{"formula": "monoclinic PuK2RbF6", "sg": "#14", "xc": "r²SCAN shifted to the HSE06 gap", "refractive index at 589 nm (along b)": 1.43, "refractive index at 589 nm (perpendicular to the ab plane)": 1.44, "refractive index at 589 nm (along a)": 1.45}
{"formula": "orthorhombic Ca5Sb2P", "sg": "#62", "xc": "r²SCAN+rVV10 shifted to the HSE06 gap", "refractive index at 589 nm (along a)": 3.32, "refractive index at 589 nm (along b)": 3.77, "refractive index at 589 nm (along c)": 3.52}
{"formula": "Cs2CdBr3Cl", "sg": "Immm", "xc": "r²SCAN+rVV10 shifted to the HSE06 gap", "refractive index at 589 nm (along a)": 1.78, "refractive index at 589 nm (along b)": 1.81, "refractive index at 589 nm (along c)": 1.82}
{"formula": "triclinic GaLaBa2S5", "sg": "#2", "xc": "r²SCAN+rVV10 shifted to the HSE06 gap", "refractive index at 589 nm (at 38° from c)": 2.33, "refractive index at 589 nm (at 24° from a)": 2.33, "refractive index at 589 nm (along b)": 2.38}
{"formula": "triclinic RbBr6Cl", "sg": "#1", "xc": "r²SCAN+rVV10 shifted to the HSE06 gap", "refractive index at 589 nm (at 5° from c)": 1.59, "refractive index at 589 nm (at 37° from a)": 2.24, "refractive index at 589 nm (at 54° from a)": 2.91}
{"formula": "rhombohedral AmNa3Br6", "sg": "#146", "xc": "r²SCAN+rVV10 shifted to the HSE06 gap", "refractive index at 589 nm (across c)": 1.76, "refractive index at 589 nm (along c)": 1.77}
{"formula": "monoclinic AcCaLiSe3", "sg": "#11", "xc": "r²SCAN+rVV10 shifted to the HSE06 gap", "refractive index at 589 nm (at 45° from a)": 2.41, "refractive index at 589 nm (at 32° from c)": 2.49, "refractive index at 589 nm (along b)": 2.51}
{"formula": "tetragonal GaPt2Ti2Sb", "sg": "#122", "xc": "r²SCAN shifted to the HSE06 gap", "refractive index at 589 nm (across c)": 5.67, "refractive index at 589 nm (along c)": 5.54}